A (001)-oriented slab of FeMoSi2 (iron molybdenum silicide) (about 9 Å thick, orientation given in the ordered crystal's axes, with tantalum in place of the outermost molybdenum) was studied in r2SCAN (remark: doubtful), where its workfunction equals 3.55 eV.
Al at the Si position in SnSiO4 in Pc (substitution level 1/4) was studied in LDA, where its total spin moment m_s of the cell equals 1 μB and its highest spin moment of any atom equals 0.372 μB.
Within LDA, a (001)-oriented surface of Sr in Im-3m (11.7 Å thick) is found to have a mean density of states in a window of roughly ±0.2 eV centred on E_F of 1.541 states/eV per atom.
Within PBEsol, a neutral Li antisite on the Hg site (14-fold site) in Li4MgHg2Ge (lithium magnesium mercury germanide) in R3m (32 atoms/cell) is found to have an average displacement of first-nearest-neighbor atoms away from the defect site of 0.004 angstrom and a maximum displacement of a host atom from its unrelaxed position of 0.104 angstrom.
Sc4In2AlGaN8 in Fmm2 was studied in HSE03, where its calculated energy gap equals 2.36 eV.
Within PBEsol, the (0001) surface of Re2Cr in P-3m1 (19.7 Å film) (remark: doubtful) is found to have a workfunction of 5.12 eV.
The (11-20) surface of PtCuAl3 in P3m1 (8.4 Å film) was studied in PBE, where its mean density of states in a window of roughly ±0.2 eV centred on E_F equals 0.289 states/eV per atom.
Within r2SCAN, C at the N position (next to 1 Nb and 5 Ti) in Ti3NbN4 (titanium niobium nitride) in Cmmm (x_C = 12.5%) is found to have a lattice parameter a of 6.087 angstrom, a unit-cell edge length b of 8.601 angstrom, a cell length c of 3.032 angstrom, a ⟨d_NN⟩ (dopant site, 6-fold coordination) of 2.115 angstrom and a volumetric strain based on volume per atom of 0.772 %.
A neutral Sn antisite on the Se site (site 4 of 4) in Pb4SnSe4Te in Cm (30 atoms/cell) was studied in PBEsol, where its average displacement of first-nearest-neighbor atoms away from the defect site equals 0.017 angstrom and its maximum displacement of a host atom from its unrelaxed position equals 0.059 angstrom.
The (100) surface of Al3N2P in Imm2 (8.4 Å film) was studied in PBE, where its mean nearest-neighbour (NN) spacing equals 1.944 angstrom, its slab thickness between the outermost nuclei equals 7.784 angstrom and its minimum interatomic distance equals 1.809 angstrom.
The (100) surface of ZrMoTe8 in P422 (19.7 Å film) was studied in PBE, where its mean nearest-neighbour (NN) spacing equals 2.866 angstrom, its slab thickness between the outermost nuclei equals 17.31 angstrom and its minimum interatomic distance equals 2.833 angstrom.
A (100)-oriented surface of anti-K2NiF4-type Ca4P2O (11.3 Å thick) was studied in PBEsol0, where its electron affinity equals 2.20 eV.
Within AM05, Hf6W6Bi3Sb (hafnium tungsten bismuth antimonide) in R3 is found to have a mean density of states in a window of roughly ±0.4 eV centred on E_F of 0.602 states/eV per atom.
Within r2SCAN, cotunnite-type ZrO2 in Pnma is found to have a harmonic mean of the directional hole effective masses of 1.210 m0.
Within PBE, the (101) surface of L10 NiFe in P4/mmm (12.1 Å film) (remark: doubtful: it includes the strain energy of another functional's geometry) is found to have a surface energy γ of 2.15 J/m².
intermetallic ZnPb3 in Pm-3m was studied in MACE-MPA-0 (machine-learned potential), where its bulk modulus B_0 equals 41 GPa.
AlGa3N4 (aluminum gallium nitride) in P-43m was studied in WC, where its atomic volume equals 11.3 Å³/atom.
A sheet of TaWS3Se was studied in r2SCAN (remark: doubtful), where its workfunction equals 5.75 eV.
Na2ZnHfO4 in C2/m was studied in r2SCAN, where its lattice parameter a equals 10.89 angstrom, its unit-cell edge length b equals 3.145 angstrom, its cell length c equals 5.449 angstrom, its theoretical density equals 6.375 g cm⁻³, its mean nearest-neighbour (NN) spacing equals 2.171 angstrom and its interaxial angle β in the conventional cell equals 98.88 deg.
A 2D sheet of CdGeI4 in Pm (1-layer-thick film) was studied in HSE06@PBE, where its VBM depth below vacuum equals 6.30 eV.
A (001)-oriented surface of monoclinic CoSb2 (11.5 Å thick) was studied in LDA (remark: doubtful), where its mean density of states in a window of roughly ±0.2 eV centred on E_F equals 0.630 states/eV per atom.
Within PBEsol, a (110)-oriented surface of intermetallic FeAl in Pm-3m (6.0 Å thick) is found to have a mean nearest-neighbour (NN) spacing of 2.450 angstrom, a slab thickness between the outermost nuclei of 4.272 angstrom and a minimum interatomic distance of 2.432 angstrom.
InGa2P3 (indium gallium phosphide) in Cm was studied in LDA (remark: doubtful: it includes the strain energy of another functional's geometry), where its formation energy from the elements equals -0.32 eV/atom.
Within PBE, a (11-20)-oriented surface of Ni2AsBi in P-6m2 (3.8 Å thick) is found to have a workfunction of 4.15 eV.